DFT results

orthorhombic ordered Ga<sub>0.2</sub>Al<sub>0.8</sub>P [No. 44]
functional: r2SCAN
pressure shift rate of the highest-frequency vibrational mode: 6.0 cm-1/GPa
mode gamma of the highest-energy phonon: 1.19
minimum phonon Gruneisen parameter with a low-frequency cutoff of 50 cm-1: -1.1
elastic bulk modulus: 90 GPa

YAuIn [P-62m]
functional: r2SCAN
pressure shift rate of the highest-frequency vibrational mode: 3.4 cm-1/GPa
mode gamma of the highest-energy phonon: 1.85
minimum phonon Gruneisen parameter with a low-frequency cutoff of 50 cm-1: 1.85
elastic bulk modulus: 93 GPa

half-Heusler ScPdSb [No. 216]
functional: r2SCAN
pressure shift rate of the highest-frequency vibrational mode: 4.0 cm-1/GPa
mode gamma of the highest-energy phonon: 2.06
minimum phonon Gruneisen parameter with a low-frequency cutoff of 50 cm-1: 2.0
elastic bulk modulus: 109 GPa

tetragonal Zn<sub>2</sub>VO(PO<sub>4</sub>)<sub>2</sub> [No. 108]
functional: r²SCAN+U
pressure shift rate of the highest-frequency vibrational mode: 9.2 cm-1/GPa
mode gamma of the highest-energy phonon: 0.57
elastic bulk modulus: 78 GPa

rhombohedral CdAlBiTe [No. 160]
functional: r²SCAN+rVV10
pressure shift rate of the highest-frequency vibrational mode: 7.2 cm-1/GPa
mode gamma of the highest-energy phonon: 1.06
minimum phonon Gruneisen parameter with a low-frequency cutoff of 50 cm-1: 0.9
elastic bulk modulus: 44 GPa

monoclinic CuNb<sub>2</sub>O<sub>6</sub>
functional: r2SCAN
pressure shift rate of the highest-frequency vibrational mode: 2.9 cm-1/GPa
mode gamma of the highest-energy phonon: 0.38
elastic bulk modulus: 116 GPa

orthorhombic LaTiO<sub>3</sub> [No. 62]
functional: r²SCAN+U
pressure shift rate of the highest-frequency vibrational mode: 5.6 cm-1/GPa
mode gamma of the highest-energy phonon: 1.41
minimum phonon Gruneisen parameter with a low-frequency cutoff of 50 cm-1: -0.51
elastic bulk modulus: 165 GPa

orthorhombic RuSb [No. 62]
functional: r2SCAN
pressure shift rate of the highest-frequency vibrational mode: 2.9 cm-1/GPa
mode gamma of the highest-energy phonon: 1.91
minimum phonon Gruneisen parameter with a low-frequency cutoff of 50 cm-1: 1.4
elastic bulk modulus: 154 GPa